Computed values

| compound | space group | method | result |
|---|---|---|---|
| ThNpS₂ | No. 166 | DFT-r2SCAN | net spin moment 1.00 μ_B/atom |
| AgBiCr2O8 | I-4 | r2SCAN shifted to the HSE06 gap | n(0) 2.61; ion-clamped dielectric constant 6.80; refractive index at a wavelength of 589 nm 2.89; optical birefringence (λ → ∞) 0.151; birefringence (λ = 589 nm) 0.237; lowest photon energy with direct absorption coefficient α_dir ≥ 1 μm⁻¹ 2.55 eV |
| Pd₄Cu₃Sb₂ | No. 12 | DFT-r2SCAN | unscreened plasma frequency 5.30 eV; Fermi velocity vF (rms) 6.50 ×10⁵ m/s; ρλ 12.1 ×10⁻¹⁶ Ω m²; ħω_p,min 4.56 eV; largest principal plasma frequency 6.27 eV; product of resistivity and electron mean free path along the most favourable axis 8.89 ×10⁻¹⁶ Ω m² |
| LaCuGa | No. 12 | DFT-r2SCAN | stiffness coefficient c44 21.1 GPa; stiffness coefficient c55 21.1 GPa; stiffness coefficient c66 33.9 GPa; stiffness coefficient c15 12.9 GPa; stiffness coefficient c25 6.5 GPa; stiffness coefficient c35 -0.8 GPa |
| AuSiAs | R3m | DFT-r2SCAN | me* (DOS) 0.63 mₑ; effective DOS Nc (T = 300 K) 1.2e+19 cm⁻³; energy offset of the second conduction band from the first 1.64 eV; effective hole mass 0.25 mₑ; hole DOS mass mdh 2.4 mₑ; effective density of states at the valence band edge at room temperature 9.4e+19 cm⁻³ |
| BaCaZnIn | No. 216 | DFT-r2SCAN | PDOS(EF) of barium 5d orbitals per eV per atom of Ba 0.69; PDOS(EF) of calcium 3d orbitals per eV per atom of Ca 0.48; PDOS(EF) of zinc 3d orbitals per eV per atom of Zn 0.007; PDOS(EF) of indium 5s orbitals per eV per atom of In 0.030; PDOS(EF) of indium 5p orbitals per eV per atom of In 1.39 |
| Zr₃Cu₄Si₂ | No. 189 | DFT-r2SCAN | Bader volume averaged over Zr sites 14.1 Å3; Bader volume averaged over Cu sites 14.5 Å3; Bader volume averaged over Si sites 19.0 Å3 |
| ZrPdAs₂ | No. 129 | DFT-r2SCAN | interband contribution to ε2 at 0.5 eV 62; interband contribution to ε2 at 0.75 eV 40; interband contribution to ε2 at 1 eV 40; interband contribution to ε2 at 1.25 eV 40; interband contribution to ε2 at 1.5 eV 35; interband contribution to ε2 at 2 eV 20 |
| Rh₃SeI₇ | No. 156 | r2SCAN+rVV10 | Bader partial charge averaged over Rh sites 0.30 e; Bader partial charge averaged over Se sites -0.12 e; Bader partial charge averaged over I sites -0.11 e |
| DyNi₂P₂ | No. 139 | DFT-r2SCAN | bulk modulus B 160 GPa |
| potassium hexahydridoplatinate(IV) (K₂PtH₆) | No. 225 | DFT-r2SCAN | CBM effective mass 0.58 mₑ |
| Mg₅In | No. 189 | DFT-r2SCAN | 400–700 nm absorption cross section per volume of a sphere in water in the small-particle limit 4.8 μm²/μm³; 700–1350 nm absorption cross section per volume of a sphere in water in the small-particle limit 1.3 μm²/μm³ |
| Mo₂(PO₄)₃ | No. 2 | r2SCAN+U shifted to the HSE06 gap | refractive index for 589 nm light polarised at an angle of 59° to the b-axis 1.96; n (λ = 589 nm, E at 52° to a) 2.04; refractive index at 30° from [001] at a wavelength of 589 nm 2.12 |
| Ni4GaAl3 | P4/mmm | DFT-r2SCAN | Bader volume averaged over Ni sites 16.2 Å3; Bader volume averaged over Ga sites 11.9 Å3; Bader volume averaged over Al sites 5.8 Å3 |
| Y₂Ru₃Ir | No. 194 | DFT-r2SCAN | atomic volume 17.6 Å3/atom |
| SrCaZnAsP | No. 36 | DFT-r2SCAN | B/G 1.49; longitudinal sound velocity vL 4.90 km/s; transverse elastic wave velocity vt 2.92 km/s; mean sound velocity vm 3.23 km/s; Debye temperature 333 K; glass limit of κ_lat 0.72 W/mK |
| Ag₃CrCl₈ | No. 21 | r2SCAN+U+rVV10 | Bader partial charge averaged over Ag sites 0.79 e; Bader partial charge averaged over Cr sites 1.67 e; Bader partial charge averaged over Cl sites -0.50 e |
| LaYMg | No. 12 | DFT-r2SCAN | Mg–Mg nearest-neighbor distance 3.01 Å; Y–Mg nearest-neighbor distance 3.37 Å; La–Mg nearest-neighbor distance 3.49 Å |
| FrPdTe | No. 12 | r2SCAN+rVV10 | 400–700 nm absorption cross section per volume of a sphere in water in the small-particle limit 8.6 μm²/μm³; 700–1350 nm absorption cross section per volume of a sphere in water in the small-particle limit 11 μm²/μm³ |
| La4S3 | R-3m | r2SCAN+rVV10 | dip position in the reflection spectrum 490 nm; reflectance at the dip minimum 22 % |
| Pd5Te | Cmmm | DFT-r2SCAN | interband contribution to ε2 at 3 eV 11; interband contribution to ε2 at 5 eV 5.5 |
| RbBePuSe₃ | No. 11 | r2SCAN+rVV10 | me* (DOS) 14 mₑ; effective DOS Nc (T = 300 K) 1.3e+21 cm⁻³; ΔE to next CB (same spin) 0.00 eV; separation between Ec↑ and Ec↓ 1.14 eV; effective hole mass 3.9 mₑ; hole DOS mass mdh 5.1 mₑ |
| HfV2H4 | I41/a | DFT-r2SCAN | interband ε2 averaged over 800–2500 nm 40 |
| Cu3TeS2 | C2/m | DFT-r2SCAN | Bader volume averaged over Cu sites 13.6 Å3; Bader volume averaged over Te sites 28.9 Å3; Bader volume averaged over S sites 22.5 Å3 |
| Ni₂Mn₃O₈ | No. 12 | r2SCAN+U | B/G 1.95; longitudinal sound velocity vL 7.10 km/s; transverse elastic wave velocity vt 3.92 km/s; mean sound velocity vm 4.37 km/s; Debye temperature 604 K; glass limit of κ_lat 1.8 W/mK |
| Ba₂MnTaO₆ | No. 15 | r2SCAN+U | average on-site plus induced spin moment μs per Mn 4 Bohr magnetons |
| Ir₂ZnGa | No. 123 | DFT-r2SCAN | Ir–Ga nearest-neighbor distance 2.59 Å; Ir–Zn nearest-neighbor distance 2.62 Å |
| SrInIO₆ | No. 163 | DFT-r2SCAN | Bader partial charge averaged over Sr sites 1.72 e; Bader partial charge averaged over In sites 2.00 e; Bader partial charge averaged over I sites 3.63 e; Bader partial charge averaged over O sites -1.23 e |
| Co₂Ti₃W(PO₄)₆ | No. 146 | r2SCAN+U | Bader partial charge averaged over Co sites 1.47 e; Bader partial charge averaged over Ti sites 2.39 e; Bader partial charge averaged over W sites 2.23 e; Bader partial charge averaged over P sites 3.91 e; Bader partial charge averaged over O sites -1.49 e |
| Tl₂MgSn₂S₆ | No. 12 | r2SCAN+rVV10 | energy above the convex hull 0.0 meV/atom; cohesive energy 3.64 eV per atom; crystallographic density Dx 5.27 g/cm3; formation energy with SOC -0.710 eV per atom |
| Gd5O4(TeO3)2I3 | C2/m | DFT-r2SCAN | electron occupation of the 5p subshell per tellurium atom 2.0; band center ε_5p − E_VBM of occupied Te states -5.08 eV; electron occupation of the 5p subshell per iodine atom 5.4; band center ε_5p − E_VBM of occupied I states -1.30 eV; electron occupation of the 2p subshell per oxygen atom 4.9; band center ε_2p − E_VBM of occupied O states -3.01 eV |
| MgRhPd₆ | No. 123 | DFT-r2SCAN | interband ε2 averaged over 800–2500 nm 56 |